Computed values

Ti₂Mo (I4/mmm, #139) by DFT-r2SCAN → Mo NQCC (absolute value) 2.27 MHz, highest ν_NQR(Mo) 0.680 MHz
RbHgZnCl₅ (C2/c, #15) by r2SCAN+rVV10 → Zn NQCC (absolute value) 3.69 MHz, highest ν_NQR(Zn) 1.02 MHz
HfNiP (Pnma, #62) by DFT-r2SCAN → Ni NQCC (absolute value) 7.87 MHz, highest ν_NQR(Ni) 3.94 MHz, V_zz at the P nucleus 4.02 ×10²¹ V/m², asymmetry parameter η of the P EFG tensor 0.18
CsInSb (C2/m, #12) by r2SCAN+rVV10 → In NQCC (absolute value) 72.9 MHz, highest ν_NQR(In) 11.1 MHz, V_zz at the Sb nucleus -12.8 ×10²¹ V/m², asymmetry parameter η of the Sb EFG tensor 0.02, Sb NQCC (absolute value) 169 MHz, highest ν_NQR(Sb) 50.6 MHz
Ba₂LaInS₅ (Cmc2₁, #36) by r2SCAN+rVV10 → In NQCC (absolute value) 214 MHz, highest ν_NQR(In) 34.1 MHz
Ca₃ZnGa₂ (Cmmm, #65) by DFT-r2SCAN → Ga NQCC (absolute value) 3.52 MHz, highest ν_NQR(Ga) 1.78 MHz
LaCuZn (C2/m, #12) by DFT-r2SCAN → Cu NQCC (absolute value) 39.1 MHz, highest ν_NQR(Cu) 19.7 MHz, V_zz at the Zn nucleus 3.00 ×10²¹ V/m², asymmetry parameter η of the Zn EFG tensor 0.02, Zn NQCC (absolute value) 8.86 MHz, highest ν_NQR(Zn) 2.66 MHz
VPd₉Sb₂ (P4/mmm, #123) by DFT-r2SCAN → Sb NQCC (absolute value) 19.3 MHz, highest ν_NQR(Sb) 5.78 MHz
Rb₂ClF₆ (I4/mmm, #139) by DFT-r2SCAN → Cl NQCC (absolute value) 104 MHz, highest ν_NQR(Cl) 52.1 MHz
ScPd6In8 (R-3) by DFT-r2SCAN → Pd NQCC (absolute value) 59.6 MHz, highest ν_NQR(Pd) 17.3 MHz
La₈Ru₂Zn (C2/m, #12) by DFT-r2SCAN → Zn NQCC (absolute value) 32.2 MHz, highest ν_NQR(Zn) 9.10 MHz
ScHfAg (Cmcm) by DFT-r2SCAN → Hf NQCC (absolute value) 1200 MHz, highest ν_NQR(Hf) 244 MHz, V_zz at the Ag nucleus -1.64 ×10²¹ V/m², asymmetry parameter η of the Ag EFG tensor 0.32
Ca₂TiPt₄Ge₃ (P-4m2, #115) by DFT-r2SCAN → Ti NQCC (absolute value) 4.71 MHz, highest ν_NQR(Ti) 1.01 MHz
CsVO3 (Pbcm) by DFT-r2SCAN → V NQCC (absolute value) 4.80 MHz, highest ν_NQR(V) 0.960 MHz
Cs₂CaNb₆Cl₁₈ (R-3, #148) by r2SCAN+rVV10 → Ca NQCC (absolute value) 0.346 MHz, highest ν_NQR(Ca) 0.074 MHz, V_zz at the Nb nucleus -8.15 ×10²¹ V/m², asymmetry parameter η of the Nb EFG tensor 0.01, Nb NQCC (absolute value) 63.0 MHz, highest ν_NQR(Nb) 10.5 MHz
MnGeF₆ (P2₁/c, #14) by r2SCAN+U → Ge NQCC (absolute value) 0.895 MHz, highest ν_NQR(Ge) 0.148 MHz